DFT results

Within DFT-r2SCAN, Ta2NbC2 in C2/c is found to have a heat of formation of -0.7 eV atom⁻¹.
Within DFT-HSE06, BiGeTe3 in R-3 is found to have a calculated bandgap energy of 0.6 eV.
kagome-staircase V2Mn3O8 (u: 3.5, double counting: following, bands: pbesol, kelvin: 600) was studied in PBEsol+DMFT at 600 K with U = 3.5 eV, where its spectral weight on magnetic ions normalised to the total at the poorer edge of the DMFT energy gap, assigned 0 if there is no gap or a broad band sets it equals 5 %.
Within DFT-r2SCAN, Ti4CN2 in Cmcm is found to have a net magnetic moment μ of 0.0 μ_B/atom.
Within the RPA on the bulk modulus (on r2SCAN's orbitals), Pt3Ta in Pmmn is found to have a random phase approximation (RPA) bulk modulus B of 292 GPa.
Within r2SCAN+rVV10, AlSiTe in R-3m is found to have a net magnetic moment μ of 0.0 μ_B/atom.
Within DFT-r2SCAN, Ni4ZnO6 in Cmcm is found to have a calculated bandgap energy of 0.0 eV.
Within r2SCAN+U, Mn2Ni3Li5O10 in P-1 is found to have a heat of formation of -1.8 eV atom⁻¹.
Within DFT-r2SCAN, fergusonite NbGdO4 is found to have a theoretical density of 6.85 g/cm^3, an energy relative to competing phases of -113 meV atom⁻¹ and a crystal binding energy relative to isolated atoms of 7.05 eV atom⁻¹.
Within DFT-r2SCAN, Ba2Sr(BO3)2 in C2/m is found to have a V/N of 15 Å3/atom.
In2AgAsSe2(001) in Cm was studied in r2SCAN+rVV10, where its E_surf equals 0.5 J m-2.
Ni2LiO4 in P4332 was studied in r2SCAN+U, where its shear modulus of elasticity equals 72.4 GPa and its Young's modulus E equals 187 GPa.
H3PO4 in R3 was studied in r2SCAN+rVV10, where its B_0 equals 16 GPa.
Cs2Te in Fm-3m was studied in r2SCAN+rVV10, where its shear modulus of elasticity equals 4 GPa and its Young's modulus E equals 10 GPa.
Bi5KS8(100) in C2/m was studied in DFT-r2SCAN, where its E_surf equals 0.2 J m-2.
Within r2SCAN+DMFT at 600 K with a fixed double counting, CoMn3Ge4 in R3 (double counting: fixed, bands: r2scan, kelvin: 600) is found to have a spectral weight on magnetic ions normalised to the total at the poorer edge of the DMFT energy gap, assigned 0 if there is no gap or a broad band sets it of 0.00 %.